Simulation summary

| formula | system | method | remark | lower bound on the uptake rate on Mo(110) relative to that on SiO2 at 150 °C, as log10 | upper bound on log10 of the uptake-rate ratio, Mo(110) to SiO2, at 150 °C |
|---|---|---|---|---|---|
| clean molybdenum (110) versus OH-terminated amorphous SiO2 (4.1 OH/nm²) | initial uptake of Mo(CO)6 after the inhibitor butylphosphonic acid (100 Pa; a layer with a one-molecule gap in each cell wherever it stays), precursor at 10 Pa | transition-state theory on optB88-vdW//r²SCAN+rVV10 (no better than guessing on published processes) | r2SCAN+rVV10 missed its lab check on sticking probabilities; first steps on ideal surfaces, not a film's selectivity; one patch of a glass that a learned potential made; the limits are for a further step that takes 1 s or no time; the slab has a lower form; this approach missed its lab check on selectivity; uptake on Mo(110) may be too low; uptake on SiO2 may be too high | -70.8 | -64.7 |